At the B3LYP level, O15PZn16 (Cm) shows a magnetic moment of 0.0 μB/atom.
At the HSE06 with spin-orbit coupling level, LiS2Sc (R-3m) shows an excess of the least direct gap over the band gap by HSE06 with spin-orbit coupling of 1.16 eV and a narrowing of HSE06's band gap by spin-orbit coupling of 0.04 eV.
At the r2SCAN level, InLi2Rh(331) surface (F-43m) shows a surface energy of 1.0 J/m2.
At the r2SCAN+rVV10 level, Ag3Pd2Y3(041) surface (Cmcm) shows a surface energy of 1.3 J/m2.
At the r2SCAN level, Hf5Rh3 (P63/mcm) shows a volume of 19 Å³/atom.
At the r2SCAN+rVV10 level, calcium thioaluminate (P-3m1) shows a volume of 22 Å³/atom.
At the r2SCAN+rVV10, against HSE06's band edges level, potassium at an interstitial site (K_i) in AsInS3 (Cmc2_1) shows a defect's donor level, below the conduction-band bottom of 0.29 eV, a defect's acceptor level, above the valence-band top of 1.21 eV and a defect's deepest level, from the nearer band edge of 0.29 eV.
At the r2SCAN level, As2CoNi (P-3m1) shows a volume of 14 Å³/atom.
At the r2SCAN level, tristrontium tellurate (R-3) shows a computed band gap of 4.1 eV.
At the r2SCAN+rVV10 level, a neutral missing germanium atom (v_Ge) in BiGeTe3 (P-31m) shows a change of the net moment by a vacancy of 0.00 μB.
According to LDA, AlSbO3 (R3m) has a volume of 11 Å³/atom.
According to PBEsol, In2SbSe(110) surface (P4/mmm) has a work function of 4.4 eV.
At the r2SCAN+rVV10 level, Ni(C2H3N)2Br2·4H2O (P21/c) (remark: the magnetic order is undecided) shows a largest atomic moment of 1.69 μB, a magnetisation of 0.08 T and a lead of parallel spins over the best other order of 0.0 meV per magnetic atom.
At the HSE06 level, NaNdO2 (I4_1/amd) (remark: 4f levels left out) shows a computed band gap of 4.9 eV.
According to r2SCAN, with faces that PET-OMat relaxed and DFT didn't, N3NaSi2 (Cmc2_1) has a formation energy of a 5 nm particle, from slabs that a learned potential alone relaxed of -1.071 eV per atom.
According to r2SCANh, AsGa8Mg4N15Sn4 (Cm) has a magnetic moment of 0.0 μB/atom.
At the HSE06+D3 level, Cu2S3Si (Cmc2_1) shows a volume of 17 Å³/atom.
According to r2SCAN, distrontium cerium oxide(110) surface (Pbam) has a surface energy of 1.1 J/m2.
According to r2SCAN, Al3CaPd2 (P6/mmm) has a root-mean-square Fermi velocity of 6.46 10⁵ m/s, a plasma frequency along a of 5.43 eV, a plasma frequency along b of 5.43 eV and a plasma frequency along c of 5.90 eV.
According to r2SCAN, Mg3Rh2Hg (P4/mmm) has a density of 8.14 g/cm³, an energy above competing phases of 12 meV/atom, a cohesive energy of 3.17 eV/atom and a states at Fermi level of 0.30 per eV per atom.
At the r2SCAN+rVV10 level, the (22-1) surface of Cu2InSe3 (Cc) shows a surface energy of 0.6 J/m2.
At the r2SCAN level, the (1-10) surface of Ag8Zn3Sc4VF28 (P-1) shows a surface energy of 0.4 J/m2.
At the r2SCAN level, Co13Nd2Ru4 (R3m) shows a shear modulus of 54 GPa and a Young's modulus of 145 GPa.
At the a hydrogen-like model (on r2SCAN+rVV10's band mass) level, interstitial H in Sb2SiTe4 (R-3m) (remark: a hydrogen-like estimate) shows a defect's deepest level, from the nearer band edge of 0.00 eV and a defect's donor level, below the conduction-band bottom of 0.00 eV.